DFT results

## clean β-Mo2N(001), ordered monolayer of the phosphonic acid C12H27O3P (R-PO(OH)2 → RPO3H* + ½ H2, R = dodecyl), packing density 3.69 molecules/nm², 2 per supercell
r²SCAN+rVV10 on rev-vdW-DF2 geometries results
remark: this kind of calculation missed its lab check; r2SCAN+rVV10's magnetism here may be an artefact; such changes were mostly too negative; protons moved, so the layer isn't quite the equation's product
change in work function on coating: -0.99 eV

## bare wurtzite ZnO(10-10), ordered monolayer of the alcohol C8H18O (R-OH → RO* + H*, R = octyl, H* on a surface anion), 4.47 molecules per nm², 3 per cell
BEEF-vdW on rev-vdW-DF2 geometries results
remark: this kind of calculation missed its lab check; such changes were mostly too negative; protons moved, so the layer isn't quite the equation's product
change in work function on coating (the step in the vacuum level, with no band bending): -0.91 eV